Calculations on AgCoLa₂ (#11) with r²SCAN+rVV10 yield a ρ_calc of 7.30 g/cc, a formation energy with respect to competing phases of 66 meV per atom, a crystal binding energy relative to isolated atoms of 4.24 eV per atom and a DOS at EF of 0.58 per eV per atom.
Calculations on Y₂Zn₁₇ (#166) with r2SCAN yield a ρ_calc of 7.30 g/cc, a formation energy with respect to competing phases of -11 meV per atom, a crystal binding energy relative to isolated atoms of 2.03 eV per atom and a DOS at EF of 0.21 per eV per atom.
With r2SCAN, we obtain for O₉Ru₂Sr₃ (#2) a ρ_calc of 5.04 g/cc, a formation energy with respect to competing phases of 15 meV per atom and a crystal binding energy relative to isolated atoms of 5.12 eV per atom.
With r²SCAN+rVV10, we obtain for molybdenum(III) oxide (#167) a ρ_calc of 7.67 g/cc, a formation energy with respect to competing phases of 13 meV per atom, a crystal binding energy relative to isolated atoms of 6.04 eV per atom and a DOS at EF of 0.12 per eV per atom.
Calculations on Y4MnSe7 (Cm) with r2SCAN yield a ρ_calc of 5.31 g/cc, a formation energy with respect to competing phases of 40 meV per atom and a crystal binding energy relative to isolated atoms of 5.07 eV per atom.
Calculations on ordered CdGeAs₁.₅P₀.₅ (#5) with r2SCAN yield a ρ_calc of 5.29 g/cc and a formation energy with respect to competing phases of 2 meV per atom.
Calculations on CaTeO3 (P21) with r2SCAN yield a ρ_calc of 4.17 g/cc, a formation energy with respect to competing phases of 16 meV per atom and a crystal binding energy relative to isolated atoms of 4.69 eV per atom.
With r2SCAN, we obtain for HgNi₂Y₂ (#65) a ρ_calc of 8.26 g/cc, a formation energy with respect to competing phases of -27 meV per atom, a crystal binding energy relative to isolated atoms of 4.09 eV per atom and a DOS at EF of 0.64 per eV per atom.